wurtzite-type Al0.67Sc0.33N with boron substituted on 8.33% of the cation sites, (0001) film, biaxial strain ε = -3%, one Al28Sc16B4N48 quasirandom cell, no domain walls by r2SCAN (remark: not checked against measurements) → elastic constant C11 320 GPa, elastic constant C12 169 GPa, elastic constant C13 126 GPa, elastic constant C33 252 GPa, elastic constant C44 74 GPa
layered hexagonal (held flat) Al0.67Sc0.33N with Ti on 4.17% of the cation sites and C on 4.17% of the anion sites, stress-free, one quasi-random Al30Sc16Ti2C2N46 cell by r2SCAN+rVV10 (remark: not checked against measurements) → energy relative to the wurtzite phase 68.3 meV per formula unit
CN adsorbed on the Si-terminated Mo5Si3(110) surface by optB88-vdW//rev-vdW-DF2 (remark: the same calculation in rev-vdW-DF2 missed its lab check) → formation energy (against CH4(g), NH3(g) and H2(g)) 1.79 eV
As dangling bond (backed by one As, one Ga and one In) with added H near the interface of Al2O3 on As-terminated In0.5Ga0.5As(001), site in In0.5Ga0.5As, distance to interface 2 = 1.3 Å, lower (001) face with As termination, next to Al2O3 by r2SCAN (remark: one site in one model; shallow levels aren't counted; a lower structure may be missing) → stable charge across the gap of In0.5Ga0.5As 0.00 e
Br atom transfer from adsorbed SiBr3Cl to the Si-terminated NbSi2(10-12) surface, leaving SiBr2Cl* by r2SCAN+rVV10//rev-vdW-DF2 (remark: the same calculation in rev-vdW-DF2 missed its lab check) → activation barrier from the adsorbed reactant 0.37 eV, energy of the transition state relative to the gas-phase reactant -0.14 eV
the reaction W((CH3)3CN)2(N(CH3)2)2(g) + H2(g) → W(s) + 2 CH3C(CH2)CH3(g) + 2 CH3NCH2(g) + 2 NH3(g) by ωB97M-V with measured sublimation enthalpies (remark: this method missed its lab check) → reaction enthalpy at 298 K 1.65 eV
Si–Si bond cleavage in the SiGe cluster model SiH2(OH)-Si(SiH3)2GeH3 by HF2⁻ in aqueous solution, extra explicit waters: 3, etchant: 1 M, mechanism: associative by ωB97M-V/SMD//B3LYP-D4 (remark: this method missed its lab check; rough, as its top isn't a saddle) → Gibbs energy barrier at 25 °C (largest rise from the reactants or any minimum reached first) 74.7 kJ/mol, log10 of the Eyring rate per bond in s⁻¹ (25 °C, 1 mol/L of etchant) -0.3, log10 of the second-order Eyring rate constant per bond in L mol⁻¹ s⁻¹ (25 °C, dilute limit) -0.3
non-crystalline In–Ga–Zn oxide with [In]:[Ga]:[Zn] = 2:1:2, In atom (bonded to 5 O at 2.07 to 2.27 Å), no defects, quench #1 by r2SCAN with semicore states (remark: such values missed their lab check, which had only other elements; a learned potential made the glass) → quadrupole coupling C_Q of ¹¹⁵In 234 MHz
amorphous In-Ga-Zn oxide (In:Ga:Zn = 1:1:4), Ga atom (bonded to 4 O; 3.85 Å from the defect) at an O vacancy holding one H (charge +1; as H on metal; the missing O was bonded to 1 In and 3 Zn; nearest metals Zn at 1.7 Å, Zn at 1.9 Å, In at 2.2 Å, Zn at 2.5 Å and Ga at 3.6 Å) by r2SCAN (remark: such values missed their lab check; a learned potential made the glass) → quadrupole coupling C_Q of ⁷¹Ga -16.9 MHz, field-gradient asymmetry η 0.66
gas-phase reaction In(Me-amd)3 → In(Me-amd)2 + Me-amd, Me-amd: N,N'-dimethylacetamidinato by a collision-limit estimate on PBE0-D3(BJ) (remark: not checked against measurements) → log10 of an upper bound on the high-pressure rate constant in s⁻¹ (200 °C) -13.8, log10 of an upper bound on the high-pressure rate constant in s⁻¹ (300 °C) -7.8, log10 of an upper bound on the high-pressure rate constant in s⁻¹ (400 °C) -3.6
a-InGaZnO4 model prepared by cooling at 270 K/ps, O atom (neighbours Zn at 2.00 Å (which has 5 O), Zn at 2.03 Å (4 O), In at 2.07 Å (4 O), In at 2.30 Å (4 O); 3.05 Å from the defect) at an O vacancy holding one H (charge 0; as H on metal; the missing O was bonded to 2 In and 1 Ga; nearest metals Ga at 1.7 Å, In at 2.3 Å, In at 3.3 Å, Ga at 3.5 Å and Zn at 3.7 Å) by HSE06 on r2SCAN geometries (remark: a learned potential made the glass; this form is never the stable one in HSE06) → net s spin on the atom (in its PAW sphere) 0.007 electrons, net p spin on the atom (in its PAW sphere) 0.066 electrons
amorphous HfO2 with 6.7 OH per nm², reaction O-H* + MoO2Cl2 → O-MoO2Cl* + HCl at a full inhibitor layer of aniline (bound by aniline + OH* → C6H6N* + H2O; 4.2 per nm²), 1.19 nm² cell by optB88-vdW//r2SCAN+rVV10 (remark: not checked against measurements; one patch of a glass that a learned potential made) → reaction energy (from the separated reactants to the separated products) 0.05 eV
bilayer of MoSSe (S-Mo-Se from the bottom) on WSe2 sliding from AbA BcB to AbA CaC stacking, stacking sequence read from the bottom up, capital letters denote anions, lattice-matched by strain by r2SCAN+rVV10 (remark: not checked against measurements) → lattice constant 3.269 Å, biaxial strain of the WSe2 layer -1.04 %, biaxial strain of the MoSSe (S-Mo-Se from the bottom) layer 1.03 %, magnitude of the electrostatic potential step across a lone MoSSe layer on this lattice 0.732 V, change in the electrostatic potential step (vacuum above minus below) 114.7 mV, switchable 2D polarization (half the magnitude of the change in the vertical dipole per area) 0.508 pC/m
a-InZnO (In:Zn = 1:1), O atom (bonded to 1 In and 3 Zn; to 2 In and 3 Zn without the defect; 2.41 Å from the defect) at an O vacancy (charge +2; the missing O was bonded to 2 In and 2 Zn; nearest metals Zn at 2.1 Å, In at 2.3 Å, In at 2.5 Å, Zn at 3.0 Å and Zn at 3.1 Å) by r2SCAN (remark: not checked against measurements; a learned potential made the glass; without the cell's charged background, about 0.2 eV higher per unit of positive charge; with the core hole its sign may differ) → initial-state O 1s binding-energy shift (relative to its element's mean in the defect-free film) 0.40 eV, initial-state O 1s binding-energy shift (relative to the same atom without the defect) 0.35 eV
iPrOH adsorbed on hydroxylated wurtzite ZnO(10-10), with 3.0 terminal OH, 3.0 bridging OH and 3.0 H2O per nm², coverage 0.75 per nm², intact by r2SCAN+rVV10 → deformation energy of the surface 0.44 eV, deformation energy of the adsorbate 0.06 eV, interaction energy of the deformed adsorbate and surface -1.36 eV, nonlocal dispersion term of the adsorption energy -0.28 eV
single gas-phase pair of neutral Pd and Sn atoms, lowest-lying state found, measured from the free-atom dissociation limit by scalar-relativistic CCSD(T) (remark: not checked against measurements) → interaction energy (2.2 Å apart) -2.353 eV
bare Cu(111), reaction SiMe2(NMe2)2 → C6H17N2Si* + H* (by C-H scission; SiMe2(NMe2)2 = bis(dimethylamino)dimethylsilane), 0.88 nm² cell by rev-vdW-DF2//r2SCAN+rVV10 (remark: r2SCAN+rVV10 missed its lab check on barriers) → activation barrier (from the adsorbed state) 0.92 eV, transition-state energy (relative to the separated reactants) 0.15 eV
non-crystalline In–Ga–Zn oxide with [In]:[Ga]:[Zn] = 3:1:1, O atom (neighbours Zn at 1.95 Å (which has 4 O), Zn at 1.98 Å (3 O), Zn at 2.03 Å (4 O), Zn at 2.11 Å (4 O); 2.7 Å from the defect) at an O vacancy holding two H (charge +1; as two H on metals; the missing O was bonded to 1 In and 3 Zn; nearest metals Zn at 2.0 Å, Zn at 2.1 Å, In at 2.2 Å, Zn at 2.8 Å and Zn at 3.3 Å) by HSE06 on r2SCAN geometries (remark: a learned potential made the glass; the structure isn't a minimum in HSE06; this form is never the stable one in HSE06) → net s spin on the atom (in its PAW sphere) 0.002 electrons, net p spin on the atom (in its PAW sphere) 0.078 electrons
gaseous SiBrI3, name: bromotriiodosilane by ωB97X-D3(BJ) → Hirshfeld charge on the Si atom 0.18 e, Hirshfeld charge on the Br atom -0.07 e, Hirshfeld charge on each I atom -0.04 e
rutile cell of 16 TiO2 formula units in which 1 Y and 1 Ta occupy Ti sites, lowest-energy configuration found, relaxed to zero stress, space group Cm, parent rutile axes with a ≤ b by r2SCAN+rVV10 (remark: not checked against measurements; the rutile cell can't hold a distortion that may lower it; functionals disagree on how polar it is; the cell is polar, so this may be a frozen ferroelectric's response; undoped rutile TiO2 comes out much too soft; includes local shifts around the defects) → ionic polarization from formal charges 8.2 μC/cm²
cubic Ir in Fm-3m, isolated [111] wire in vacuum, 0.92 nm in diameter,, periodic cell of 31 atoms, current parallel to the wire at 300 K, weighted by atomic-sphere projections by r2SCAN (remark: a lower magnetic state may have been missed; magnetic here, unlike the bulk, perhaps spuriously; functionals differ widely on its moments) → share of the ballistic conductance (on the undercoordinated atoms) 81.0 %
ruthenium segregated at the Cu(111)∥C-terminated 3C-SiC(-1-1-1) coincidence interface, 1 solute per 0.72 nm², 13:9 surface unit cell match, twist angle 13.9°, SiC strain -1.4% and -1.4% by RPBE (remark: the same calculation in r2SCAN missed its lab check; an idealized interface, with no sites tried inside the SiC; includes a transfer of charge that parted faces wouldn't have) → Rice-Wang change in the work of separation per solute atom (negative if embrittling) (solute on the SiC fracture surface) 0.31 eV
Si-terminated TiSi(210) slab with CH3CH2CH3 adsorbed (bulk axes b < c < a) by detailed balance with unit sticking on optB88-vdW//rev-vdW-DF2 (remark: the same calculation in rev-vdW-DF2 missed its lab check on binding energies) → log10 of the desorption rate constant in s⁻¹ (200 °C) 10.8, log10 of the desorption rate constant in s⁻¹ (300 °C) 11.5, log10 of the desorption rate constant in s⁻¹ (400 °C) 12.0
gaseous MoCpH(CO)⁻, doublet, anion of: carbonyl(cyclopentadienyl)hydridomolybdenum by ωB97M-V//ωB97X-D3(BJ) (remark: a ground state's spin is unsure) → electronic energy of the quartet relative to the doublet 0.12 eV
dissociative electron attachment to gas-phase MoCl3(NH2) yielding MoCl2(NH2)⁻ + Cl by r2SCAN-D4//ωB97X-D3(BJ) (remark: not checked against measurements) → thermochemical threshold energy at 0 K 2.16 eV
the aqueous conversion of [MoO2(C2H4NO2)(OH)(H2O)] (distorted octahedral, singlet, ligand bound by 1 amine N and 1 carboxyl O) to [MoO3(C2H5NO2)] (tetrahedral, singlet, ligand bound by 1 carboxyl O, protonated at amine N), balanced by liquid water; ligand, in any protonation state: glycinate by ωB97M-V/SMD//B3LYP-D4 with no outer waters (remark: not checked against measurements) → standard Gibbs energy change at 25 °C 3.4 kJ/mol
Pca2_1 HfO2:Ce (6.25% of cation sites) with the dopants placed in successive adjacent cation planes perpendicular to the polar phase's c axis, fully relaxed Hf30Ce2O64 supercell, single-domain, x_1 along the long axis and x_3 along P, with P referenced to fluorite by r2SCAN+rVV10 (remark: not checked against measurements) → piezoelectric constant d33 -2.5 pm/V, piezoelectric constant d31 -2.5 pm/V, piezoelectric constant d32 -1.9 pm/V, piezoelectric constant d15 -2.2 pm/V, piezoelectric constant d24 6.6 pm/V, piezoelectric constant d33,f of a clamped film (along c) -3.92 pm/V
hexafluoroacetylacetone (enol) adsorbed on bare Cu2O(111), coverage 0.81 per nm², intact by r2SCAN+rVV10 (remark: not checked against measurements; at best metastable, as a reacted form is lower in r2SCAN+rVV10) → adsorption energy (negative if bound) -1.24 eV
pristine Ru(0001), reaction Ru(cymene)(chd) → Ru(cymene)* + chd* (Ru(cymene)(chd) = (1,3-cyclohexadiene)(p-cymene)ruthenium) at a full inhibitor layer of acetylacetone (enol) (bound by Hacac → C5H7O2* + ½ H2; 2.5 per nm²), supercell area 1.57 nm², p_gas = 10 Pa by transition-state theory on r2SCAN+rVV10 (remark: not checked against measurements; from a constrained structure, not a true saddle; its electronic state is in doubt; the final products' energy is unknown; the inhibitors move aside, over an unknown barrier; with estimated vibrations) → log10 of the net rate per site in s⁻¹, ignoring competing reactions (150 °C) -33.6, log10 of the net rate per site in s⁻¹, ignoring competing reactions (250 °C) -27.7, log10 of the net rate per site in s⁻¹, ignoring competing reactions (350 °C) -23.7
the gas-phase reaction BiH2(iBu) → BiH3 + Me2C=CH2 by PBE0-D3(BJ) → magnitude of the transition state's imaginary frequency 775 cm-1, C-H distance in the transition state (breaking bond) 1.342 Å, Bi-C distance in the transition state (breaking bond) 2.980 Å, Bi-H distance in the transition state (forming bond) 2.009 Å
TaI* → Ta* + I* on Si-terminated TaSi2(10-12) by harmonic transition-state theory on rev-vdW-DF2 (remark: this method missed its lab check on barriers; the surface itself rearranges) → log10 of the forward rate constant in s⁻¹ (200 °C) -3.6, log10 of the forward rate constant in s⁻¹ (300 °C) -0.8, log10 of the forward rate constant in s⁻¹ (400 °C) 1.1, log10 of the backward rate constant in s⁻¹ (300 °C, per site at unit coverages) 8.1
a-InGaO (In:Ga = 3:1), O atom (bonded to 4 In; 3.06 Å from the defect) at interstitial H (charge -1; as H on metal; nearest metals In at 1.9 Å, In at 2.0 Å, Ga at 3.0 Å, In at 3.1 Å and In at 3.4 Å) by r2SCAN (remark: such values missed their lab check; a learned potential made the glass; usually not the lowest form at this charge; includes a lasting rearrangement of the glass) → quadrupole coupling C_Q of ¹⁷O -2.36 MHz, field-gradient asymmetry η 0.78